formula, space group, functional, result
C1 Na1, P-62m, HSE06 hybrid DFT, calculated bandgap energy 4.3 eV
Hg3 Mg1 Te5 Zn1, R3m, r2SCAN meta-GGA, density ρ 6.540 g/cm^3; ⟨d_NN⟩ 2.774 Å; unit cell dimension a 4.573 Å; length of lattice vector c 55.93 Å; average distance from the Mg site to its 4 nearest neighbors 2.794 Å
Ti2Ru4RhAl3, P4mm, DFT (PBEsol), K_0 223 GPa
Al1 Cu1 Ir1 Ti1, F-43m, BLYP, density of electronic states g(E) within roughly 0.2 eV on either side of the Fermi level 0.855 states/eV per atom; mean Fermi velocity ⟨v_F⟩ 2.715 10⁵ m/s